Calculated properties

Hf3Si2 [P4/mbm] by r2SCAN+SOC -> density of states within about 0.4 eV of the Fermi level 0.624 states/eV per atom
CaZrN₂ [Imma, orthorhombic] by LDA -> density of states within about 0.4 eV of the Fermi level 0.140 states/eV per atom
Y₈PSe₄S₃ [R3̄m, rhombohedral], neutral V_Y defect (next to 3 S and 3 Se), supercell of 32 atoms by r²SCAN -> density of states within about 0.4 eV of the Fermi level 0.347 states/eV per atom
D03 Fe3Ga [Fm-3m] by PBEsol -> density of states within about 0.4 eV of the Fermi level 0.992 states/eV per atom, spin polarisation near the Fermi level -24.30 %, largest spin moment on one atom 2.409 μB [observed: ordered moment = 1.5 μB (for Fe, 298 K, site A)]